First-principles data

[DFT (r2SCAN)] triclinic Cu6OF11 (P1, no. 1): ⟨V_Bader⟩(Cu) = 8.9 Å³, ⟨V_Bader⟩(O) = 12.5 Å³, ⟨V_Bader⟩(F) = 12.3 Å³